DFT results

Task: estimate the r2SCAN result for tetragonal Tl$_2$MnSnTe$_4$ (I$\bar{4}$2m) (under biaxial strain of +1% in the (001) plane).
Answer: strain perpendicular to the (001) plane -0.542 %

Task: estimate the r2SCAN result for Ba2Ga3Al4Ge (P-4m2) (+4.5% biaxial strain in the (001) plane).
Answer: strain perpendicular to the (001) plane -2.908 %

Q: What does r2SCAN give for tetragonal MoPt$_3$Cu$_2$ (P4/mmm) (under biaxial strain of -0.5% in the (001) plane)?
A: The strain perpendicular to the (001) plane is 0.670 %.

Task: estimate the PBEsol result for tetragonal Co$_2$Sn$_3$ (P$\bar{4}$c2) (under biaxial strain of -2% in the (001) plane).
Answer: strain perpendicular to the (001) plane 2.042 %

Q: What does r2SCAN give for tetragonal ordered Mo$_{0.5}$W$_{0.5}$Si$_2$ (P4/nmm) (under biaxial strain of -1% in the (001) plane)?
A: The strain perpendicular to the (001) plane is 0.348 %.

Q: What does r2SCAN give for tetragonal Hf$_3$FeRh$_2$ (P4/mmm) (under biaxial strain of +1.2% in the (001) plane)?
A: The strain perpendicular to the (001) plane is -1.751 %.

Q: What does PBEsol give for Mn2CoInN (P4/mmm) (-2% biaxial strain in the (001) plane)?
A: The strain perpendicular to the (001) plane is 1.749 %.

Task: estimate the HSE06 result for chalcopyrite CuAlS$_2$ (under biaxial strain of -0.5% in the (001) plane).
Answer: strain perpendicular to the (001) plane 0.609 %

Q: What does r2SCAN give for tetragonal MoPd$_4$ (I4/m) (under biaxial strain of +3% in the (001) plane)?
A: The strain perpendicular to the (001) plane is -3.770 %.

Task: estimate the r2SCAN result for tetragonal Cr$_8$Co (I4/mmm) (under biaxial strain of +4.5% in the (001) plane) (remark: doubtful).
Answer: strain perpendicular to the (001) plane -1.758 %

Q: What does r2SCAN give for tetragonal NbW$_8$ (I4/mmm) (under biaxial strain of +3% in the (001) plane)?
A: The strain perpendicular to the (001) plane is -2.032 %.

Q: What does PBEsol give for tetragonal SrTiO$_3$ (I4/m) (under biaxial strain of +2% in the (001) plane)?
A: The strain perpendicular to the (001) plane is -0.968 %.

Q: What does r2SCAN give for tetragonal TaNb$_6$ (I4/mmm) (under biaxial strain of +0.8% in the (001) plane)?
A: The strain perpendicular to the (001) plane is -0.953 %.

Task: estimate the r2SCAN result for tetragonal Mo$_8$Cr (I4/mmm) (under biaxial strain of -1% in the (001) plane).
Answer: strain perpendicular to the (001) plane 0.621 %

Q: What does r2SCAN give for tetragonal SrPtGe$_3$ (I4mm) (under biaxial strain of -3% in the (001) plane)?
A: The strain perpendicular to the (001) plane is 3.021 %.

Task: estimate the r2SCAN result for tetragonal Zr$_5$NiZn$_4$ (P4/mmm) (under biaxial strain of +1.6% in the (001) plane).
Answer: strain perpendicular to the (001) plane -2.051 %